PuF3 (P63/mmc) was studied in r²SCAN+U, where its computed band gap Eg equals 2.0 eV.
ZrHfSc4 (#15) was studied in r²SCAN, where its computed band gap Eg equals 0.0 eV.
Within HSE06, La3NS3 (#62) is found to have a computed band gap Eg of 2.2 eV.
Within HSE06, Au2Se (#129) is found to have a computed band gap Eg of 0.3 eV.